Simulation summary

In4 supported on trimethylsilylated α-cristobalite SiO2(101) with OSiMe3 and OH surface densities of 2.4 and 2.4 nm⁻², respectively (most stable configuration found, no reaction with the surface) was studied in PBEsol (remark: the same calculation in r2SCAN+rVV10 missed its lab check; an atom lies within the surface; may include a change of the surface itself; includes the cost of raising sunken adatoms to the surface; the flat form isn't level), where its energy released per atom when isolated adatoms aggregate into the cluster (positive if exothermic) equals 0.93 eV and its dissociation energy for loss of one atom as an isolated adatom equals 1.71 eV. Mg_6 on clean rutile TiO2(110) (most stable configuration found, no reaction with the surface) was studied in rev-vdW-DF2 (remark: the same calculation in r2SCAN+rVV10 missed its lab check; a larger cell may hold a lower, longer shape; rests on an intact structure that is metastable against reacting with the surface; depends on the slab's thickness), where its energy released per atom when isolated adatoms aggregate into the cluster (positive if exothermic) equals -0.38 eV, its energy per atom relative to the bulk metal equals -0.42 eV, its Eb = (E_slab + n E_atom − E_cluster/slab)/n equals 1.80 eV, its energy required to break up into separate 4- and 2-atom clusters on the surface equals -1.51 eV and its energy required to break up into separate 3- and 3-atom clusters on the surface equals -1.51 eV. Within PBEsol, cluster of 5 Ta atoms on Rh(111) (most stable configuration found, no reaction with the surface) (remark: the same calculation in r2SCAN+rVV10 missed its lab check) is found to have an energy released per atom when isolated adatoms aggregate into the cluster (positive if exothermic) of -0.22 eV, a dissociation energy for loss of one atom as an isolated adatom of -0.06 eV, an energy per atom relative to the bulk metal of 0.45 eV, an Eb = (E_slab + n E_atom − E_cluster/slab)/n of 8.48 eV and an energy required to break up into separate 3- and 2-atom clusters on the surface of 0.15 eV. Sb_2 on clean Si(100)-p(2×2) with buckled dimers (most stable configuration found, no reaction with the surface) was studied in HSE06+D3(BJ)//r²SCAN+rVV10 (remark: the same calculation in r2SCAN+rVV10 missed its lab check; the intact adatom is only metastable), where its energy released per atom when isolated adatoms aggregate into the cluster (positive if exothermic) equals 0.80 eV and its dissociation energy for loss of one atom as an isolated adatom equals 1.59 eV. Within rev-vdW-DF2, Co_3 cluster on the (0001) surface of β-Si3N4 with Si-H and NH densities of 6.0 and 6.0 nm⁻² (lowest-energy isomer located, incl. any surface reaction) (remark: the same calculation in r2SCAN+rVV10 missed its lab check; it reacts with the surface, and a lower structure may well be missing) is found to have an energy released per atom when isolated adatoms aggregate into the cluster (positive if exothermic) of 1.23 eV, an energy per atom relative to the bulk metal of 1.83 eV and an Eb = (E_slab + n E_atom − E_cluster/slab)/n of 3.34 eV. Within PBEsol, a 6-atom Nb cluster on bare ZrN(100) (lowest form found, unreacted with the surface) (remark: the same calculation in r2SCAN+rVV10 missed its lab check) is found to have an energy released per atom when isolated adatoms aggregate into the cluster (positive if exothermic) of 1.84 eV, a dissociation energy for loss of one atom as an isolated adatom of 2.72 eV, an energy per atom relative to the bulk metal of 1.31 eV, an energy required to break up into separate 4- and 2-atom clusters on the surface of 1.71 eV and an energy required to break up into separate 3- and 3-atom clusters on the surface of 3.62 eV. Within PBEsol, an adsorbed manganese cluster of 5 atoms on single-layer MoSe2 (most stable configuration found, no reaction with the surface) (remark: the same calculation in r2SCAN+rVV10 missed its lab check; rests on an intact structure that is metastable against reacting with the surface; its magnetic state differs between methods) is found to have an energy released per atom when isolated adatoms aggregate into the cluster (positive if exothermic) of 1.20 eV, a dissociation energy for loss of one atom as an isolated adatom of 2.08 eV, an Eb = (E_slab + n E_atom − E_cluster/slab)/n of 2.30 eV and an energy required to break up into separate 3- and 2-atom clusters on the surface of 2.81 eV. Mn_3 on W(110)-(2×1)-O (0.5 ML, threefold hollow sites) (lowest-energy isomer located, incl. any surface reaction) was studied in RPBE (remark: the same calculation in r2SCAN+rVV10 missed its lab check; it reacts with the surface, and a lower structure may well be missing), where its energy released per atom when isolated adatoms aggregate into the cluster (positive if exothermic) equals 0.57 eV and its Eb = (E_slab + n E_atom − E_cluster/slab)/n equals 2.74 eV.